{"compound": "PtSeTe", "space_group": "P-3m1", "system": "Rh substituting for Pt (next to 6 Te), 1 in 8", "method": "PBEsol+SOC", "density of states within about 0.4 eV of the Fermi level [states/eV per atom]": 0.385}
{"compound": "Te", "system": "(0001) thin film, about 14 Å thick, with Se for the outermost Te", "method": "GGA-PBEsol", "remark": "doubtful: this method may have relaxed the cell to another structure than the given one", "work function [eV]": 5.09}
{"compound": "MoSeTe", "space_group": "R3m", "method": "SevenNet-0+D3(BJ) (machine-learned potential)", "remark": "without LO-TO splitting", "highest zone-center phonon [cm⁻¹]": 284}
{"compound": "β-InSe", "system": "substitutional As on the Se site (As_Se), 1 in 16", "method": "PBE+rVV10L", "remark": "doubtful: the moment doesn't fit the electron count, so bands are partly filled on this k-mesh", "computed gap between filled and empty levels [eV]": 0.000}